Calculated properties

At the SevenNet-l3i5 (machine-learned potential) level, ilmenite lithium niobate shows an energy relative to the P4mm structure of -41.46 meV/atom.